Calculated properties

Ba2AgCuTe2F2 (space group P-4m2, #115), neutral Te vacancy (VTe), 32-site supercell, all Δμ = 0 relative to the elemental phases
functional: r²SCAN+rVV10
remark: doubtful: it includes the strain energy of another functional's geometry
defect formation energy: 2.24 eV

LaFeAl<sub>11</sub> (space group P-1, no. 2), neutral aluminum vacancy (next to 12 Al, 1 Fe and 1 La), 26-atom cell, from the pure elements
functional: r²SCAN-L
remark: doubtful: it includes the strain energy of another functional's geometry
defect formation energy: 0.89 eV

Rh2In9 (space group P21/c)
functional: PET-OMAD-S (machine-learned potential)
energy of formation: -0.24 eV per atom

Ti<sub>2</sub>NbPd<sub>8</sub> (space group C2/m, no. 12), (001) surface, 12.0 Å film
functional: MACE-MPA-0 (machine-learned potential)
surface energy: 1.74 J/m²

La<sub>2</sub>Zn<sub>4</sub>GaAl<sub>3</sub> (space group P-4m2, no. 115), neutral gallium on the zinc site (site 3 of 3), 30-atom cell
functional: BLYP
density of states within about 0.4 eV of the Fermi level: 0.308 states/eV per atom

HfZr<sub>4</sub>TiN<sub>6</sub> (space group Pm, no. 6), oxygen atom occupying a nitrogen lattice site (next to 2 Ti and 4 Zr), 1 in 12
functional: HSE
density of states within about 0.4 eV of the Fermi level: 0.288 states/eV per atom

WCr3, (110) film, about 8 Å thick
functional: HSE
theoretical band gap: 0.00 eV

gallium telluride (GaTe) (space group R-3m, no. 166), two-dimensional structure, 3 layers
functional: HISS
remark: doubtful: this k-mesh is coarse for a metal
ionization potential: 5.38 eV
measured: GaTe (C2/m): ionisation energy = 4.95 eV

YSeF (space group Pnma), P substituting for Se, 1 in 8
functional: WC
remark: doubtful: the moment doesn't fit the electron count, so bands are partly filled on this k-mesh
net spin moment of the cell: 0.778 μB
largest spin moment on one atom: 0.484 μB

Mn<sub>3</sub>Fe<sub>5</sub> (space group R-3m, no. 166)
functional: vdW-DF
remark: not the ground state; doubtful
density of states within about 0.4 eV of the Fermi level: 1.590 states/eV per atom

Pd<sub>2</sub>InF<sub>8</sub> (space group C2/m, no. 12), oxygen atom occupying a fluorine lattice site (site 3 of 3), 1 in 24
functional: r²SCAN
lattice constant a: 9.125 Å
lattice constant b: 6.804 Å
lattice constant c: 4.888 Å
mean distance from the doped site to its 2 nearest neighbours: 1.962 Å
change in volume per atom: 0.478 %

orthorhombic LaScO3 (space group Pnma), P substituting for O (5-fold site), 4.17% P
functional: HSE
lattice constant a: 5.903 Å
lattice constant b: 8.076 Å
lattice constant c: 5.748 Å
mean distance from the doped site to its 2 nearest neighbours: 2.414 Å
change in volume per atom: 3.364 %